Computed values

Compound  Symmetry  Functional  C44 [GPa]  Poisson's ratio from the Hill-averaged bulk and shear moduli  v$_L$ (polycrystal) [km/s]  Transverse wave speed c$_T$ in a polycrystalline solid [km/s]  Debye temperature from elastic constants [K]
LiRu$_2$CuO$_6$  R32  MACE-MPA-0 (machine-learned potential)  71.13  0.363  6.510  3.021  466.8